Formula, System, Theory, Remark, Energy level above the valence band of germanium for a vertical change of charge state from -2 to -1 [eV], Reorganisation energy released in charge state -1 after vertical charge transition from -2 [eV], Configuration coordinate displacement ΔQ for the -1/-2 transition [amu^½ Å]
a Ge vacancy near the interface of pseudomorphic Ge on Si(001), "5.1 Å into the Ge from interface 1, at a site bonded to 4 Ge", HSE06 hybrid DFT, one site in one model; this method missed its lab check, 0.15, 0.13, 3.2